tetragonal SnNi6As in P4/mmm, 119Sn Mössbauer effect / r2SCAN / Sn isomer shift relative to CaSnO3 or SnO2: 1.40 mm/s / quadrupole splitting ΔEQ of Sn: -0.09 mm/s / principal EFG component Vzz at the Sn site: 1.10 ×10²¹ V/m² / Sn quadrupolar asymmetry parameter ηQ: 0.00
trigonal cobalt aluminum oxide in P3m1 / r2SCAN+U / effective density of states in the valence band at room temperature: 4.4e+20 per cm³ / spacing between the uppermost valence band and the next one of like spin: 0.21 eV / depth of the opposite-spin valence-band top below the VBM: 0.42 eV
orthorhombic Y2AgKF8 in Pmmm / r2SCAN / mean atoms-in-molecules (AIM) basin volume for K: 17.4 Å3 / mean atoms-in-molecules (AIM) basin volume for Ag: 20.0 Å3 / mean atoms-in-molecules (AIM) basin volume for Y: 12.0 Å3 / mean atoms-in-molecules (AIM) basin volume for F: 14.0 Å3
tetragonal W3V2Ta in P4/mmm / r2SCAN / ε2^inter(3 eV): 20 / ε2^inter(5 eV): 22
monoclinic PaLi2S3 in C2/m / r2SCAN / average electron effective mass: 2.90 m0
orthorhombic PuCuNaTe3 in Cmcm / r2SCAN+rVV10 / nearest-neighbour bond length d(Cu–Te): 2.59 Å / nearest-neighbour bond length d(Pu–Te): 3.04 Å / nearest-neighbour bond length d(Na–Te): 3.29 Å
Mn2TaGa in P4/mmm / r2SCAN / nearest-neighbour bond length d(Mn–Ga): 2.68 Å / nearest-neighbour bond length d(Mn–Ta): 2.70 Å
β-bismuth monoiodide / r2SCAN+rVV10 shifted to the HSE06 gap / long-wavelength index of refraction: 3.11 / high-frequency dielectric constant ε∞: 9.67 / refractive index n (λ = 589 nm): 3.80 / birefringence in the long-wavelength limit: 0.290 / 589 nm birefringence: 0.288 / direct-transition absorption onset at α = 1 × 10⁴ cm⁻¹: 1.30 eV
orthorhombic ZnAu3Mg2Y3 in Amm2 / r2SCAN / total DOS at the Fermi energy calculated with SOC: 0.66 per eV per atom
tetragonal AmBaKO4 in I4mm / r2SCAN / theoretical band gap Eg: 1.30 eV
tetragonal Ni15TaGe4 in P4/mmm / r2SCAN / real part of the dielectric function at 633 nm: -12 / absorptive part ε2 of the complex permittivity for 633 nm light: 28
triclinic KNa2P3O6N3H3·2H2O in P-1 / r2SCAN / C44: 18.3 GPa / C55: 14.9 GPa / C66: 20.3 GPa / C14: -2.8 GPa / C15: -0.5 GPa / C16: -6.3 GPa
ScVN2 in P63/mmc / r2SCAN / incompressibility: 272 GPa
Zr5TiRh6 in C2/m / r2SCAN / real part of the dielectric function at 633 nm: 4.4 / absorptive part ε2 of the complex permittivity for 633 nm light: 25
RbSrUCl6 in P-31c / r2SCAN+U / spacing between the uppermost valence band and the next one of like spin: 0.00 eV
Th in Fm-3m / r2SCAN / total DOS at the Fermi energy calculated with SOC: 1.11 per eV per atom